r²SCAN+D3(BJ) gives a nanosheet of monoclinic Ga6Te4SeS (Cm) (2 layers thick) (remark: doubtful) an electron affinity of 3.77 eV. HISS+SOC predicts that tetragonal InZn2Au2 (P4/mbm) has a theoretical VBM–CBM gap of 0.00 eV.